Simulation summary

Within RPBE, Ba2 Mn1 O6 Ti1 (P4/mmm) (remark: not the ground state; doubtful) is found to have a density of states within about 0.2 eV of the Fermi level of 0.256 states/eV per atom and a spin polarisation near the Fermi level of 61.35 %.
Within DFT-PBEsol, Ba1 C1 Pd2 Se1 (P4mm) (+2% equibiaxial strain in (100), other strain components zero) is found to have a density of states within about 0.2 eV of the Fermi level of 0.359 states/eV per atom, an energy relative to the unstrained cell of 5.848 meV/atom and a mean in-plane stress, positive in tension of 2.654 GPa.